Calculated properties

| crystal | symmetry | theory | bulk modulus B [GPa] |
|---|---|---|---|
| CoNiCuSn2 | P3m1, No. 156 | PET-OMat-S (machine-learned potential) | 121 |